We ran r2SCAN on IrMn8Mo3 (P3m1, no. 156) and found that its average QTAIM atomic volume of Mo is 15.7 Å³, its average QTAIM atomic volume of Mn is 11.4 Å³ and its average QTAIM atomic volume of Ir is 20.1 Å³. We ran r²SCAN+rVV10 on C16H14N2O4S (P21) and found that its average QTAIM atomic volume of C is 10.2 Å³, its average QTAIM atomic volume of H is 5.9 Å³, its average QTAIM atomic volume of O is 16.6 Å³, its average QTAIM atomic volume of N is 18.5 Å³ and its average QTAIM atomic volume of S is 5.6 Å³. When NbTa2Te4Se2 (P3m1, no. 156) is calculated with r²SCAN+rVV10, the average QTAIM atomic volume of Ta is 15.8 Å³, the average QTAIM atomic volume of Nb is 14.6 Å³, the average QTAIM atomic volume of Te is 33.1 Å³ and the average QTAIM atomic volume of Se is 30.3 Å³. We ran r2SCAN on Ir12Rh3Co (P4/mmm, no. 123) and found that its average QTAIM atomic volume of Co is 9.3 Å³, its average QTAIM atomic volume of Rh is 12.6 Å³ and its average QTAIM atomic volume of Ir is 14.7 Å³.